crystal & space group & case & functional & remark & mean electron mass [m_e] \\
\hline
trigonal Mg3SSeTe & P3m1 & - & r²SCAN+rVV10 & - & 0.23 \\
Zn$_4$SbB$_3$O$_{10}$ & Cm & - & DFT-PBE & - & 0.93 \\
tantalum oxide Ta$_2$O$_5$ & Pmmn & biaxially strained by -1% in the (100) plane & r²SCAN+D3(BJ) & doubtful: the cell's symmetry or starting geometry may have kept it from a lower structure & 0.44 \\
potassium lithium niobium oxide KLiNb$_2$O$_6$ & R3m & under biaxial strain of +1.6% in the (0001) plane, other dimensions fixed & SCAN & - & 1.81 \\
ZrP$_2$S$_6$ & Fdd2 & biaxially strained by +2.4% in the (100) plane & DFT-PBEsol & - & 1.60 \\
LiSbTe$_2$ & R$\bar{3}$m & - & r²SCAN+D3(BJ) & doubtful & 0.24 \\
Cd3SSe2 & R3 & +2% biaxial strain in the (0001) plane & PBE+D3(BJ) & - & 0.08 \\
tungsten molybdenum selenide WMoSe$_4$ & - & atomically thin sheet & GLLB-SC & doubtful & 0.46 \\
indium cadmium manganese chloride In$_2$CdMnCl$_6$ & R3 & - & DFT-PBEsol & - & 1.45 \\
indium aluminum nitride In$_5$AlN$_6$ & P31m & - & WC & doubtful: the gap is so narrow that the bands may be inverted & 0.05 \\
karrooite (MgTi$_2$O$_5$) & Cmcm & pressure: 5 GPa & DFT-PBEsol & doubtful & 1.71 \\
LuAg2FeO4 & C2/m & - & DFT-r2SCAN & - & 1.31 \\
Hf$_2$SSe$_3$ & C2 & - & DFT-PBEsol & - & 1.10 \\
GeZrO$_4$ & P2$_1$/m & - & DFT (LDA) & - & 2.07 \\
YTlOSe & Pmm2 & biaxially strained by +1.6% in the (010) plane & DFT-PBE & - & 0.47 \\
aluminum niobium oxide AlNbO$_4$ & Imm2 & - & DFT (LDA) & doubtful & 1.54 \\
zinc mercury bromide ZnHgBr$_4$ & - & atomically thin sheet & PBE+D4 & - & 0.45 \\
HfSnO4 & Pnc2 & - & mBJ & - & 0.54 \\
GeSc$_2$Te$_4$ & R$\bar{3}$m & - & rev-vdW-DF2 & - & 1.25 \\
In$_4$Se$_3$S & Cm & - & r²SCAN+D3(BJ) & - & 0.13 \\
ZrGeSi$_4$N$_8$ & Pm & biaxially strained by -3.6% in the (001) plane & GFN1-xTB (tight binding) & doubtful & 3.46 \\
cesium strontium vanadium oxide Cs$_2$SrV$_4$O$_{12}$ & P4/mmm & uniaxially strained by -3% along [001] & DFT-r2SCAN & - & 2.35 \\
BaSrHfZrO$_6$ & P2/m & pressure: 4 GPa & RPBE & doubtful: the result may have an error that comes from the set-up or the analysis & 0.51 \\
Zn$_2$SeTe & P3m1 & uniaxially strained by -3.6% along [0001] & PBE+D3(BJ) & - & 0.11 \\